1. TaV2C2 (R-3m): DFT (LDA) calculated band gap 0.00 eV